We ran HSE06 on Al-site Gd in Al7BN8 (space group Cm) (chemically ordered alloy, 4b site, 4 N neighbors, mean bond length 1.90 Å) (remark: this charge state isn't settled) and found that its distance from the Gd atom to its nearest neighbour, N (charge +4) is 2.15 Å, its displacement of the Gd atom from the lattice site (charge +4) is 0.98 Å, its distance from the Gd atom to its nearest neighbour, N (charge +3) is 2.15 Å and its displacement of the Gd atom from the lattice site (charge +3) is 0.93 Å.